Calculated properties

L12 titanium trialuminide (space group Pm-3m), Ga on the Al site, 1 in 48
functional: HSE06
remark: doubtful: it includes the strain energy of another functional's geometry
energy of substitution: 0.04 eV

Zr2Pt2Ga (space group C2/c), (010) surface, 11.2 Å film
functional: r2SCAN
surface energy γ: 1.82 J/m^2

SrZr2Pt2 (space group I4/mmm), neutral native Pt interstitial, 25-atom cell, from the pure elements
functional: vdW-DF3-opt2
remark: doubtful: it includes the strain energy of another functional's geometry
energy of formation: -0.62 eV

W2OsTe4 (space group P-1)
functional: HSE06
density: 9.885 g/cc
average nearest-neighbor distance ⟨dNN⟩: 2.670 Å
a: 7.078 Å
lattice parameter b: 7.080 Å
c-axis length: 7.216 Å
mean W–neighbor distance (9 nearest neighbors): 2.739 Å

Zr2CoPt (space group Pmc21)
functional: MACE-MPA-0 (machine-learned potential)
modulus of rigidity (Hill average): 40.04 GPa
Young's modulus (Voigt–Reuss–Hill average): 109.9 GPa
νH: 0.373
vL (polycrystal): 4.429 km/s
S-wave velocity of the polycrystalline material: 1.994 km/s
elastic Debye temperature θD: 255.5 K

TiAlNb2C4 (space group C2/m), (010) facet, 4.6 Å film
functional: HSE06
remark: doubtful: it includes the strain energy of another functional's geometry
surface energy γ: 3.61 J/m^2

MgCuIn4 (space group I4/mcm), Ag on the Mg site, 1 in 4
functional: r2SCAN+rVV10
remark: doubtful
average DOS within approximately ±0.4 eV of the Fermi level: 0.297 states/eV per atom

IrIn2O6 (space group P42/mnm)
functional: PBEsol
remark: doubtful
lowest q = 0 optical phonon frequency ν_opt (minus sign if imaginary): 54.96 cm⁻¹

YAuSi (space group P-6m2)
functional: r2SCAN
average DOS within approximately ±0.4 eV of the Fermi level: 0.500 states/eV per atom

V2CrCo (space group P4/mmm)
functional: PET-OMat-S (machine-learned potential)
E_form: -0.11 eV per atom

LuPd2Si (space group Pnma), (100) surface, 3.6 Å film
functional: HSE06
vacuum work function: 4.01 eV

YAgAl (space group P-62m), (10-10) facet, 12.4 Å film
functional: HSE06
computed band gap: 0.00 eV

Ni4AgAuSn8 (space group C2/m)
functional: r2SCAN
density: 8.925 g/cc
average nearest-neighbor distance ⟨dNN⟩: 2.637 Å
a: 17.94 Å
lattice parameter b: 4.244 Å
c-axis length: 7.346 Å
lattice angle β of the conventional cell: 97.81 degrees

Ni5Cu (space group P-6m2), (11-20) facet, 7.4 Å film
functional: r2SCAN
net spin moment: 0.61 μ_B/atom

Mg3CoAu2 (space group P4/mmm)
functional: r2SCAN
remark: doubtful: the cells may be in different spin or electronic states, so their differences needn't come from the stated change
atomic volume: 16.0 Å^3/atom

ZrFe3Ge2 (space group P63/mmc), Ru on the Fe site (14-fold site), 1 in 18
functional: r2SCAN
average DOS within approximately ±0.4 eV of the Fermi level: 0.642 states/eV per atom
near-EF spin polarization: -13.42 %
M_tot per cell: 38.29 μB
largest atomic spin magnetic moment: 2.858 μB